[r2SCAN] ScAuAl (P-62m): spectral width of the hyperbolic regime = 0.20 eV, avg. Im ε_inter for λ from 800 to 2500 nm = 29
[r2SCAN] Mg2ZrRh (I4/mmm): bare intraband plasma frequency ħω_p = 3.71 eV, lowest volume plasmon energy Ep = 12.90 eV, Q_LSP (−ε′/ε″) at 633 nm = 0.18, αs (opaque sample) = 40 %, luminous transmittance T_lum for a 10 nm thin film = 28 %, spectral width of the hyperbolic regime = 0.00 eV
[r2SCAN] Sc3Ni4P4 (Immm): average volume of scandium atoms by Bader partitioning = 10.0 Å³, average volume of nickel atoms by Bader partitioning = 11.6 Å³, average volume of phosphorus atoms by Bader partitioning = 17.6 Å³
[r2SCAN] K3IrF7 (Cm): opposite-spin valence band edge below the VBM = 0.27 eV, CBM offset between the two spin channels = 2.51 eV
[r2SCAN] Pd3Cu (I4/mmm): Drude plasma energy ħΩ_p = 4.83 eV, Fermi-surface rms average of vF = 3.53 ×10⁵ m/s, ρ0λ product = 9.93 ×10⁻¹⁶ Ω m², smallest intraband plasma frequency = 4.24 eV, highest plasma frequency ωp in any direction = 5.11 eV, resistivity–mean free path product along the best axis = 9.12 ×10⁻¹⁶ Ω m²
[r2SCAN] Sc3Zr2Si3 (P63/mcm): calculated VBM–CBM gap = 0.00 eV
[r2SCAN] MgIr4B3 (Pmmm): interband ε2 at 3 eV = 15, interband ε2 at 5 eV = 11
[r2SCAN+rVV10] SrLaCuTe3 (Pnma): occupied Te 5s band centre relative to the VBM = -10.65 eV, Te 5p electron count per atom (filled states) = 4.9, occupied Te 5p band centre relative to the VBM = -2.26 eV
[r2SCAN] Na2CeNpS4 (P2/m): Ce 5d electron count per atom (filled states) = 1.7, Ce 4f electron count per atom (filled states) = 1.2, occupied Ce 4f band centre relative to the VBM = -0.28 eV, Np 6d electron count per atom (filled states) = 1.9, Np 5f electron count per atom (filled states) = 4.2, occupied Np 5f band centre relative to the VBM = -0.76 eV
[r2SCAN] CaPt4Ga6 (P-6m2): volume-specific absorption cross-section σ_abs/V of a small sphere in H₂O (400–700 nm) = 22 μm²/μm³, volume-specific absorption cross-section σ_abs/V of a small sphere in H₂O (700–1350 nm) = 3.3 μm²/μm³
[r2SCAN] MgAl4 (Immm): E_f = 0.02 eV atom⁻¹
[r2SCAN] GaCrV3Se8 (R3m): principal component of the electric field gradient at the gallium site = -0.49 ×10²¹ V/m², EFG asymmetry parameter η at the Ga site = 0.00, magnitude of CQ(Ga) = 2.02 MHz, highest Ga NQR frequency = 1.01 MHz, principal component of the electric field gradient at the chromium site = 0.33 ×10²¹ V/m², EFG asymmetry parameter η at the Cr site = 0.00
[r2SCAN] AuBe12 (I4/mmm): reflectance dip wavelength = 570 nm, reflectance at the local minimum of the reflection spectrum = 43 %
[r2SCAN] GdNi3 (R-3m): bulk elastic modulus = 139 GPa
[r2SCAN] Hf4CrZn3 (P4/mmm): Hf–Cr nearest-neighbor distance = 2.81 Å, Hf–Zn nearest-neighbor distance = 2.84 Å
[r2SCAN] Sc2NiGa8 (P4/mmm): principal component of the electric field gradient at the scandium site = -0.28 ×10²¹ V/m², EFG asymmetry parameter η at the Sc site = 0.00, magnitude of CQ(Sc) = 1.49 MHz, highest Sc NQR frequency = 0.320 MHz